Simulation summary

formula & case & theory & remark & harmonic wavenumber of the band's lowest mode [cm-1] & harmonic wavenumber of the band's highest mode [cm-1] \\
\hline
(2×1)-reconstructed Si(100) surface with each dimer capped by one OH and one H and all OH on the same side of the row & band of the Hf-N stretch of N bonded to two C and Hf (mixed with the rock of CH3 bonded to N; 3 modes per cell) at the reacting site after the step O-H* + Hf(NEtMe)4 → O-Hf(NEtMe)3* + HNEtMe, cell covering 1.2 square nanometres & r2SCAN+rVV10 & the product may have lower forms & 519 & 579 \\